rhombohedral BaAl<sub>2</sub>GeO<sub>6</sub> (R-3, rhombohedral); HSE06 hybrid DFT; computed minimum direct energy gap: 5.945 eV; directional harmonic mean hole mass ⟨1/m<sub>h</sub>*⟩⁻¹: 1.748 mₑ